Calculated properties

NbPd2Al3 (P4/mmm), (101) surface, 11.3 Å film by r2SCAN -> ⟨dNN⟩ 2.590 Å, vertical distance between the film's topmost and bottommost nuclei 10.38 Å, shortest interatomic distance 2.500 Å
BaAsF (Cmcm), (100)-oriented surface, 8.9 Å film by r2SCAN -> ⟨dNN⟩ 2.517 Å, vertical distance between the film's topmost and bottommost nuclei 6.741 Å, shortest interatomic distance 2.458 Å